hydrogenated amorphous carbon (a-C:H, 36 at.% H, C<sub>96</sub>H<sub>54</sub> cell), one CO2 molecule, at one cell's bottleneck, in a ring of 23 C atoms, centred 1.52 Å from the nearest atom of the undisturbed glass, closest contact O to H 1.83 Å | PBE0-D3(BJ) on r2SCAN+rVV10 geometries (remark: not checked against measurements; the glass is a bond-switching model; for the intact gas, which may also react with the glass) | barrier to permeation (highest point of the easiest path through the glass, relative to the free gas): 2.01 eV | barrier to diffusion (highest point of the easiest path through the glass, relative to the lowest site): 1.78 eV
Al at the coincidence interface of Ir(111) with TiN(001), substituting on the most compressed Ir site, one solute atom per 1.02 nm², matched at 16:11 surface cells, rotated by 4.3°, TiN strained by 3.6% and 0.3% | r2SCAN meta-GGA (remark: not checked against measurements; an idealized interface, with no sites tried inside the TiN) | segregation energy from a substitutional site in bulk Ir (negative if bound): -0.14 eV
reaction Ti(CH3)2Cp2* → Ti(CH3)Cp2* + CH3* on N/Ti-terminated TiN(100) | RPBE//rev-vdW-DF2 (remark: the barrier may be too low, as DFT didn't follow the whole path; the top lies below the separated reactants or products) | energy of the transition state relative to the gas-phase reactant: 0.57 eV
ordered Hf<sub>0.5</sub>Zr<sub>0.5</sub>O<sub>2</sub> (space group Pc, no. 7), Ga-C pair (Ga<sub>Hf</sub>–C<sub>O</sub>), polar orthorhombic phase, Hf and Zr in alternate (001) planes, charge +3, at a 3-fold site of O, C1 symmetry, local vibrational mode: the highest of 4 | r2SCAN meta-GGA (remark: its lab check passed, but had no case like this; the structure may be metastable in r2SCAN) | isotope shift of the harmonic wavenumber (¹³C in place of ¹²C at the defect's C): -33.6 cm-1
cobalt (Co) (space group Fm-3m, no. 225), B step edge (close-packed, triangular microfacet) on the (111) face, obtained from the unreconstructed stepped (331) surface with single-layer steps and 5.0 Å terraces | RPBE on rescaled PBEsol geometries (remark: such dipoles came out smaller than the few measured ones) | step dipole moment per period (positive if it lowers the work function): 0.186 D
vanadium aluminum carbide (V<sub>2</sub>AlC) (space group P6<sub>3</sub>/mmc, no. 194), Re-on-vanadium substitution (Re<sub>V</sub>) | r2SCAN meta-GGA | magnetic moment of Re: 0 μB | relaxation volume: 1.6 Å³ | shortest Re-C distance: 2.07 Å
bulk InSb (F-43m) in which 1.56% of the antimony sites are occupied by tellurium (impurity density 2.3×10²⁰ cm⁻³), periodically repeated neutral impurity, at the pure host's r2SCAN+rVV10 lattice constants, SOC not included | r2SCAN meta-GGA (remark: the same calculation in HSE06 missed its lab check; the sampled k-points may miss some valleys) | rise of the absorption edge (undoped host with as many electrons in jellium): 0.886 eV | optical effective mass (undoped host with as many electrons in jellium): 0.160 m_e | unscreened plasma energy (undoped host with as many electrons in jellium): 1.39 eV
amorphous In-Ga-Zn-O (In:Ga:Zn = 1:3:2), O atom (bonded to 1 Ga and 3 Zn; 2.69 Å from the defect) at interstitial H (charge -1; as a hydroxyl; nearest metals Ga at 2.5 Å, Zn at 2.5 Å, Zn at 2.6 Å, Ga at 2.7 Å and In at 2.9 Å) | LAK on r2SCAN geometries (remark: such values missed their lab check; a learned potential made the glass; metals trap two of the electrons, and in HSE06 such forms are almost never as stable as charge +1; includes a lasting rearrangement of the glass) | quadrupole coupling C_Q of ¹⁷O: 2.79 MHz
ruthenium at a Σ3 (112)[1-10] symmetrical tilt grain boundary in face-centered cubic iridium, taking the place of iridium atoms, 2.76 solute atoms per square nanometre | LAK + Landauer transport (remark: the same calculation in r2SCAN missed its lab check on pure metals' clean boundaries; the solute hardly binds there; the solute's site lies off the boundary plane; may not be converged) | specific resistance added to the clean boundary's: 0.025 fΩ m² | specific resistance: 0.628 fΩ m² | mean electron reflection probability: 55.3 % | Landauer conductance per area: 0.8804 ×10¹⁵ S/m²
pentamolybdenum trisilicide (Mo<sub>5</sub>Si<sub>3</sub>) (space group I4/mcm, no. 140), W<sub>5</sub>Si<sub>3</sub> structure, under uniaxial tensile stress along [001] | GGA-PBEsol (remark: past the first instability in r2SCAN) | true tensile stress (at 10% tensile strain): 22.5 GPa | true tensile stress (at 12.5% tensile strain): 24.8 GPa | true tensile stress (at 15% tensile strain): 26.2 GPa | true tensile stress (at 17.5% tensile strain): 27.4 GPa | true tensile stress (at 20% tensile strain): 28.5 GPa | true tensile stress (at 22.5% tensile strain): 29.3 GPa
crystalline GaSb (F-43m) containing 6.25 Ge_Ga impurities per hundred Ga sites (1.1×10²¹ cm⁻³), periodically repeated neutral impurity, at the pure host's r2SCAN+rVV10 lattice constants, SOC not included | TASK on r2SCAN geometries (remark: not checked against measurements) | dopant scattering potential for electrons (rms matrix element times cell volume, between states 1.03 Å⁻¹ apart and 0.17 eV from the band edge): 110 eV Å³
HF-mediated Si–N bond breaking with H<sub>3</sub>O⁺ participation in the SiF<sub>3</sub>-NHSiF<sub>3</sub> cluster model of SiN_x in aqueous media, 1 M pre-complexed etchant, +3 explicit H2O, associative route | ωB97M-V/SMD//B3LYP-D4 (remark: this method missed its lab check; the change with temperature is unreliable; rough, as its top isn't a saddle; ωB97M-V's Si-N barriers are far below those from measured etch rates) | Gibbs energy barrier at 80 °C (largest rise from the reactants or any minimum reached first): 38.1 kJ/mol | log10 of the Eyring rate per bond in s⁻¹ (80 °C, 1 mol/L of preassociated etchant): 7.2
monolayer MoS<sub>2</sub> containing F_S substitutional defects at 1.4 nm⁻², recoil ejection of MoF from the surface, MoF with its shared ligands kicked outward normal to the surface, its Mo bonded to 5 surface S atoms and its F atoms making 2 bonds to surface Mo, Mo 1.58 Å under the uppermost atom, 1.40 nm², 0 K | r2SCAN molecular dynamics (remark: not checked against measurements) | outward kinetic energy left to the MoF once it has escaped (estimated after a recoil of 15.72 eV): 0.18 eV | outward kinetic energy left to the MoF once it has escaped (estimated after a recoil of 16.58 eV): 0.55 eV
the gas-phase abstraction Co(acac)2 + Cl → Co(CH3C(O)CHC(CH2)O)(acac) + HCl, acac: acetylacetonate | transition-state theory with Eckart tunneling on ωB97M-V//ωB97X-D3(BJ) (remark: not checked against measurements) | log10 of the rate constant in cm³ molecule⁻¹ s⁻¹ (100 °C, high-pressure limit): -10.7 | log10 of the rate constant in cm³ molecule⁻¹ s⁻¹ (200 °C, high-pressure limit): -10.9 | log10 of the rate constant in cm³ molecule⁻¹ s⁻¹ (300 °C, high-pressure limit): -11.0 | log10 of the rate constant in cm³ molecule⁻¹ s⁻¹ (400 °C, high-pressure limit): -11.0
reaction Ni(iPr-amd)2* → Ni(CH3CH(CH2)NC(CH3)NCH(CH3)CH3)(iPr-amd)* + H* on Al/Ni-terminated NiAl(110) precovered with 8.5 H per nm², 1.64 nm² cell, iPr-amd: N,N'-diisopropylacetamidinate | harmonic transition-state theory on rev-vdW-DF2 (remark: this method missed its lab check on clean surfaces' barriers; the barrier may be too low, as DFT didn't follow the whole path; any barrier to entering the layer is left out; may be too fast, as any rise to the separated fragments isn't counted) | log10 of the reaction probability per collision from the gas (300 °C, if the layer doesn't block it): -4.9
bixbyite yttria, K at an interstitial site (K<sub>i</sub>), at the global minimum of its migration energy profile | HSE06 hybrid DFT (remark: not checked against measurements) | lowest principal value of the elastic dipole (positive if it expands the crystal) (charge +1, Fermi level at the valence band top): 12.4 eV | middle principal value of the elastic dipole (positive if it expands the crystal) (charge +1, Fermi level at the valence band top): 13.3 eV | highest principal value of the elastic dipole (positive if it expands the crystal) (charge +1, Fermi level at the valence band top): 13.3 eV
one Co interstitial in carbon-doped oxide (SiCOH) with a methyl-to-Si ratio of 1/3, charge state q = +1, arithmetic mean over cells | r2SCAN meta-GGA (remark: the glass is a bond-switching model) | Bader charge of Co (at the start of migration): 0.82 e | net spin moment (at the start of migration): 2 μB | distance from Co to its nearest atom (at the start of migration): 2.05 Å | strain energy of the glass (at the start of migration): 0.58 eV
zinc-blende GaAs (space group F-43m), Zn on Ga's site next to a vacancy of As, charge +1, spin 1/2, about Cs symmetry, nucleus: As with 4 Ga at 2.45 to 2.47 Å, 2.46 Å from the atom with the most spin, mean of 2 alike | HSE06 hybrid DFT (remark: this charge is never the stable one; the isotropic part lacks core polarization; in a test radical the isotropic part was over 25% off the all-electron value) | isotropic ⁷⁵As hyperfine coupling a: 31.0 MHz | axial ⁷⁵As hyperfine coupling b (A∥ = a + 2b): 12.5 MHz
Si-centred dangling bond with O₂Si back-bonds near the interface of SiO<sub>2</sub> grown on Si(111), 1.4 Å into the amorphous SiO2 from interface 1, total charge +1, reaction: Si-H + H in a bond of the channel → bare Si + H2 | HISS + transition-state theory with a kT/h prefactor (remark: one path at one site in one model; the reactants have a lower arrangement; the same calculation in HSE06 missed its lab check) | log10 of the zero-point-corrected forward rate per second (at 125 °C): -4.1 | log10 of the zero-point-corrected forward rate per second (at 400 °C): 3.1
(Si, Ce)-codoped t-Hf<sub>0.5</sub>Zr<sub>0.5</sub>O<sub>2</sub> (P42/nmc) with dopants on 3.12% and 3.12% of cation sites, respectively, zero stress, one Hf<sub>15</sub>Zr<sub>15</sub>SiCeO<sub>64</sub> special quasirandom structure (SQS) | DFT-LDA (remark: not checked against measurements; the tetragonal cell is distorted, and is tetragonal only on average) | mean optical permittivity: 5.38
gas-phase formation of SiI<sub>2</sub>(OCH<sub>3</sub>)<sub>2</sub> and CH<sub>3</sub>OH from SiI(OCH<sub>3</sub>)<sub>3</sub> and HI by protonolysis | ωB97X-D3(BJ) | activation entropy at 298 K and 1 bar (from separated reactants, singlet path): -164.2 J/(mol K) | zero-point contribution to the activation enthalpy (from separated reactants, singlet path): 17.2 kJ/mol
non-crystalline GeSe, reaction Ge-Se + HCl → Ge-Cl + H-Se of one molecule with one Ge-Se bond, host alone without the guest molecule, one representative 2.4 Å bond in a 98° Ge–Se–Ge linkage, with 4 Se ligands on the Ge to be attacked and 2 Ge on the leaving Se | r2SCAN+rVV10 (remark: a learned potential made the glass) | Bader charge of the attacked Ge: 0.94 e | Bader charge of the leaving Se: -0.54 e
otherwise hydrogen-covered (0001) surface of InN in its (2 × 2) reconstruction with nitrogen adatoms, reaction OH* + H* → H2O(g) (recombinative desorption) at an adatom and the nearest rest atom (N-H and In-OH), 1.30 nm² surface cell | RPBE//r2SCAN+rVV10 (remark: r2SCAN+rVV10 missed its lab check on barriers; a structure isn't fully relaxed; no saddle was found) | activation barrier: 2.36 eV
amorphous Ga-Zn oxide (Ga:Zn = 1:5), Zn atom (neighbours O at 1.90, 1.91 and 1.98 Å; nearest metal Zn at 3.03 Å; 3.19 Å from the defect) at interstitial H (charge +1; as a hydroxyl; nearest metals Zn at 2.5 Å, Zn at 2.6 Å, Zn at 2.6 Å, Zn at 2.7 Å and Zn at 2.7 Å) | r2SCAN meta-GGA (remark: such values missed their lab check; a learned potential made the glass; includes a lasting rearrangement of the glass) | quadrupole coupling C_Q of ⁶⁷Zn: 49.7 MHz | field-gradient asymmetry η: 0.21
CHOH adsorbed on the Si-terminated HfSi(210) surface (b < c < a) | rev-vdW-DF2 | shortest bond from adsorbate C to surface Si: 1.90 Å | shortest bond from adsorbate C to surface Hf: 2.40 Å | shortest bond from adsorbate O to surface Hf: 2.22 Å | C-H bond length within the adsorbate: 1.11 Å | C-O bond length within the adsorbate: 1.49 Å | O-H bond length within the adsorbate: 0.98 Å
CH<sub>3</sub>CH<sub>2</sub>I on EtCp-precovered Mo(110) (2.3 EtCp/nm²), surface cell area 1.75 nm² | rev-vdW-DF2 (remark: this method missed its lab check on clean surfaces; the clean surface's cell may differ in width) | change in adsorption energy from the clean surface (positive if weaker): 0.63 eV
MFM capacitor at V = 0 (film: Pca21 Hf<sub>0.5</sub>Zr<sub>0.5</sub>O<sub>2</sub> (001), both electrodes: RuO<sub>2</sub> (100) with O termination), 8 cation planes thick, ordered alloy, rutile RuO2 strained to fit the film, abrupt single-domain model, polarization counted from cubic fluorite, with 1/2 O added for each outermost cation at its top interface, polarized toward the top interface, planes counted from the interface that the polarization points away from | r2SCAN+rVV10 (remark: not checked against measurements) | out-of-plane polar cation-anion offset in cation plane 2: 0.28 Å | out-of-plane polar cation-anion offset in cation plane 3: 0.30 Å | out-of-plane polar cation-anion offset in cation plane 4: 0.31 Å | out-of-plane polar cation-anion offset in cation plane 5: 0.31 Å | out-of-plane polar cation-anion offset in cation plane 6: 0.33 Å | out-of-plane polar cation-anion offset in cation plane 7: 0.32 Å
gaseous Al(NCO), name: (isocyanato)aluminium | binary-encounter-Bethe (BEB) theory on G0W0 levels//ωB97X-D3(BJ) (remark: not checked against measurements) | total electron-impact ionization cross section at 70 eV: 7.95 Å² | total electron-impact ionization cross section at 100 eV: 7.70 Å² | total electron-impact ionization cross section at 200 eV: 6.12 Å² | total electron-impact ionization cross section at 500 eV: 3.62 Å² | total electron-impact ionization cross section at 1000 eV: 2.20 Å²
ordered In<sub>0.5</sub>Al<sub>0.5</sub>P (space group P-4m2, no. 115), C-on-Al substitution (C<sub>Al</sub>), using elemental reference phases for the atomic chemical potentials | rev-vdW-DF2 with HSE06 band edges (remark: not checked against measurements) | formation energy with Fermi level in mid gap: 5.01 eV | most stable charge with Fermi level in mid gap: 1 e
amorphous In-Ga-Zn-O (In:Ga:Zn = 10:1:1), O atom (bonded to 3 In; 2.76 Å from the defect) at interstitial H (charge +1; as a hydroxyl; nearest metals In at 2.7 Å, In at 2.7 Å, In at 2.7 Å, In at 3.2 Å and In at 3.2 Å) | LAK on r2SCAN geometries (remark: such values missed their lab check; a learned potential made the glass; the structure isn't a minimum in HSE06) | quadrupole coupling C_Q of ¹⁷O: 4.16 MHz
OH-bearing amorphous Al<sub>2</sub>O<sub>3</sub> in reconstructed form, with HF added at 0.9 per nm², recoil ejection of AlF(OH) from the surface, individual trajectory after a 16.22 eV surface-normal kick toward the vacuum on AlF(OH) as a whole, linked to the slab by 2 Al–O bonds, its Al located 2.05 Å below the uppermost atom, 1.11 nm² cell at 0 K | r2SCAN molecular dynamics (remark: a learned potential made the glass) | greatest force pulling the AlF(OH) back: 4.62 eV/Å | rise of the AlF(OH) at the greatest force: 1.05 Å | angle of its flight from the normal (as the AlF(OH) comes clear): 34 degrees | kinetic energy of its lateral motion (as the AlF(OH) comes clear): 0.99 eV | kinetic energy of its rotation and vibration (as the AlF(OH) comes clear): 0.47 eV | kinetic energy of the slab (as the AlF(OH) comes clear): 1.41 eV
additional indium atom in the amorphous TiO<sub>2</sub> matrix, defect charge +3, E<sub>F</sub> at mid-gap, mean over cells (lowest-energy site in each) | DD-PBE0 on r2SCAN geometries (remark: not checked against measurements; a learned potential made the glass) | solution energy (against a free In atom): -5.41 eV